Simulation summary

We ran DFT (r2SCAN) on tetragonal Rb2CaCdF6 (space group I4/m, #87) and found that its density is 4.20 g/cm³, its energy above competing phases is -2 meV/atom and its cohesive energy is 4.21 eV/atom.

When zinc-blende GaSb (space group F-43m) is calculated with hybrid DFT (HSE06), the calculated least direct gap is 0.77 eV and the calculated band gap with spin-orbit coupling is 0.53 eV. In experiments on GaSb (F-43m), the band gap is 0.7 eV (cubic, 300 K) and the band gap is 0.7 eV (ZnS type, 298 K).

We ran DFT (r2SCAN) on tetragonal MgTaN2 (1 0 0) (space group I4_1/amd, #141) and found that its work function is 2.22 eV.

When tetragonal Zr9Au4C6 (space group I4/mmm, #139) is calculated with DFT (r2SCAN), the density is 9.47 g/cm³, the energy above competing phases is 44 meV/atom, the cohesive energy is 6.65 eV/atom and the states at Fermi level is 0.22 per eV per atom.

We ran DFT (r2SCAN) on Zr9C6As4 (space group R-3m) and found that its net moment is 0.00 μB/atom.

When orthorhombic LiCa2LaSeS3 (space group Pnma, #62) is calculated with DFT (r2SCAN), the calculated band gap is 2.46 eV.

When triclinic PbCd16Ge15N32 (space group P1, #1) is calculated with r2SCANh, the volume is 13.2 Å³/atom.

When orthorhombic BeAlVO4 (space group Pnma, #62) is calculated with DFT (r2SCAN), the bulk modulus is 221 GPa.

When hexagonal Sc3Ni13B2 (0001) (space group P6/mmm, #191) is calculated with DFT (r2SCAN) (remark: on the ScNi2 side of (0001), N next to Ni and Sc, H to Ni), the barrier to splitting adsorbed NH3 in r2SCAN is 0.80 eV and the transition-state energy for splitting NH3 in r2SCAN is -0.3 eV.

We ran DFT (r2SCAN) on the (11-23) surface of MnGe (space group P63/mmc) and found that its surface energy is 1.26 J/m2.

We ran DFT (r2SCAN) on tetragonal ThMgAsN (space group P4/nmm, #129) and found that its shear modulus is 42 GPa and its Young's modulus is 106 GPa.

We ran r2SCAN+rVV10 on orthorhombic AgBiS2 (silver bismuth sulfide) (space group Pnma, #62) and found that its density is 6.44 g/cm³ and its cohesive energy is 3.26 eV/atom. In the lab, AgBiS2 (room-temperature phase, hexagonal, P-3m1) shows a density of 6.94 g/cm³ (298 K, X-ray).

We ran DFT (r2SCAN) on tetragonal Sr8Ru15P16 (space group P-4m2, #115) and found that its bulk modulus is 91 GPa.

When monoclinic UO2(SO4) (uranyl sulfate) (space group P2_1/c, #14) is calculated with hybrid DFT (HSE06), the calculated band gap is 4.19 eV.

We ran DFT (r2SCAN) on NbGa2 (space group Fddd) and found that its energy of formation is -0.17 eV/atom.

We ran r2SCAN+D4 on hexagonal GaSiSe (space group P6_3mc, #186) and found that its net moment is 0.00 μB/atom.

When monoclinic Bi23MoSe30S6 (space group Cm, #8) is calculated with r2SCAN+rVV10, the shear modulus is 18 GPa and the Young's modulus is 46 GPa.

We ran DFT (r2SCAN) on the (0001) surface of KTi2CO2 (space group P63/mmc) and found that its work function is 2.65 eV.

When monoclinic CaCo2O4 (space group P2/m, #10) is calculated with r2SCAN+rVV10, the bulk modulus is 169 GPa.

When monoclinic Sr5O2(AsO4)2 (1 0 -2) (space group P2_1, #4) is calculated with DFT (r2SCAN) (remark: perhaps lowered by a distortion), the surface energy is 0.60 J/m2.

When the (100) surface of Hf2V2O9 (space group Cmce) is calculated with DFT (r2SCAN), the ionization energy is 7.79 eV.

We ran DFT (r2SCAN) on hexagonal Zr3Si2C2 (space group P6_3/mmc, #194) and found that its calculated band gap is 0.00 eV.

When triclinic Zr24SbO47 (space group P1, #1) is calculated with DFT (r2SCAN), the volume is 12.0 Å³/atom.

We ran DFT (r2SCAN) on monoclinic MgTa10O26 (space group Pc, #7) and found that its density is 8.36 g/cm³, its energy above competing phases is 39 meV/atom and its cohesive energy is 7.26 eV/atom.

When tetragonal NaGaSe2 (space group I-42d, #122) is calculated with r2SCAN+rVV10, without spin-orbit coupling, over all directions, the mean electron mass is 0.24 m_e.

When orthorhombic GeVO4 (space group Cmmm, #65) is calculated with DFT (r2SCAN), the shear modulus is 146 GPa and the Young's modulus is 368 GPa.

We ran r2SCAN+rVV10 on a neutral Se vacancy (V_Se) in trigonal LaCdAsSe (space group P3m1, #156) and found that its change of the net moment by a vacancy is 0.00 μB.

We ran DFT (r2SCAN) on HfNi2Si2 (space group I4/mmm) and found that its volume is 13.3 Å³/atom.

When OsSbS (space group Pbca) is calculated with DFT (r2SCAN), the electronic permittivity by r2SCAN is 16.14.

We ran hybrid DFT (HSE06) on monoclinic ZnGeO3 (zinc metagermanate) (space group C2/c, #15) and found that its calculated band gap is 4.31 eV.

When Hf2Zr2MoC5 (space group C2/m) is calculated with DFT (r2SCAN), the volume is 12.2 Å³/atom.

We ran r2SCAN+D4 on rhombohedral TbGeSe3 (space group R-3, #148) and found that its volume is 27.8 Å³/atom.